tetragonal Ni<sub>2</sub>CrO<sub>5</sub> [I4<sub>1</sub>/amd, #141] | r2SCAN+U+rVV10 | calculated bandgap 0.54 eV
monoclinic KMn<sub>2</sub>FeS<sub>4</sub> [P2/c, #13] | r2SCAN meta-GGA | ρ<sub>calc</sub> 2.67 g/cm3 | energy relative to competing phases 19 meV per atom | atomisation energy per atom 4.04 eV atom⁻¹
orthorhombic CuHCl₂F [No. 62], bands: r2scan | r2SCAN meta-GGA | frontier d-band width W 1.59 eV | largest hopping integral in the frontier d bands 0.163 eV | on-site energy spread within the frontier d manifold 0.00 eV
orthorhombic Eu<sub>2</sub>Co<sub>3</sub>RuP<sub>4</sub> [C222, #21] | r2SCAN meta-GGA | maximum magnetic moment on an individual atom 6.77 Bohr magnetons | μ_0M_s 1.10 T | magnitude of the spin polarization at the Fermi level 34 % | energy of the lowest non-ferromagnetic order relative to the ferromagnetic state 13 meV per magnetic atom
tetragonal KSbF<sub>6</sub> [P4<sub>2</sub>/mcm, #132] | r2SCAN+rVV10 | net spin moment 0.00 Bohr magnetons per atom
rhombohedral CaHfNi<sub>2</sub>Sb<sub>2</sub> [R3m, #160] | r2SCAN meta-GGA | net spin moment 0.00 Bohr magnetons per atom
rhombohedral Th<sub>2</sub>Ti<sub>4</sub>H<sub>13</sub> [R3, #146] | r2SCAN meta-GGA | ρ<sub>calc</sub> 6.79 g/cm3 | energy relative to competing phases 38 meV per atom | atomisation energy per atom 3.73 eV atom⁻¹ | electronic DOS g(E<sub>F</sub>) 0.28 per eV per atom
hexagonal YPdIn [P-62m, #189] | r2SCAN meta-GGA | atomic volume 21.8 Å^3/atom
cubic K<sub>2</sub>CoPdF<sub>6</sub> [Fm-3m, #225] | r2SCAN+U | atomic volume 14.5 Å^3/atom
NaEuBO3 [P63/m] | r2SCAN meta-GGA | formation energy -2.64 eV atom⁻¹
4H-InP | r2SCAN meta-GGA | shear modulus 34 GPa | Young's modulus (Y) 88 GPa; vs measured: InP (F-43m): shear modulus = 33 GPa; InP (zincblende, F-43m): Young's modulus = 93.8 GPa (isotropic polycrystal average)
CaAgF4 [I4/mcm] | HSE06 hybrid DFT | calculated direct band gap 3.22 eV
tetragonal CsCaCo<sub>4</sub>As<sub>4</sub> [P4/mmm, #123] | r2SCAN meta-GGA | shear modulus 33 GPa | Young's modulus (Y) 82 GPa
rhombohedral Ni<sub>3</sub>SeS [R3, #146] | DFT (PBE) | calculated bandgap 0.00 eV
cubic PH<sub>4</sub>Cl [F-43m, #216] | r2SCAN+D4 | net spin moment 0.00 Bohr magnetons per atom
orthorhombic Ba<sub>3</sub>Au<sub>2</sub>O<sub>6</sub> [Pmmm, #47] | r2SCAN+rVV10 | atomic volume 17.9 Å^3/atom
triclinic AgPbVO<sub>4</sub> [P-1, #2] | r2SCAN meta-GGA | atomic volume 19.2 Å^3/atom
monoclinic MgBe<sub>5</sub>P<sub>4</sub> [P2<sub>1</sub>/c, #14] | diffusion Monte Carlo on cohesion (with LDA's fixed nodes) | diffusion Monte Carlo cohesive energy 3.59 eV atom⁻¹
Pb3Ta2Sb2O13 [Cm] | r2SCAN meta-GGA | calculated bandgap 2.97 eV
tetragonal Ba₃SrTi₂Re₂O₁₂ [No. 122] | r2SCAN meta-GGA | net spin moment 0.00 Bohr magnetons per atom
tetragonal TmRh₄B₄ [No. 137] | DFT (PBE) | shear modulus 95.1 GPa | Young's modulus (Y) 251 GPa
tetragonal KPN₂ [No. 122] | derived from r2SCAN and from AFQMC on cohesion (with the RPA's size correction) | AFQMC cohesive energy density 0.338 eV/Å³
trigonal Ra₂TiReO₆ [No. 164] | r2SCAN+U | formation energy -2.80 eV atom⁻¹
hexagonal LuRuGe [P-62m, #189] | r2SCAN meta-GGA | shear modulus 86 GPa | Young's modulus (Y) 216 GPa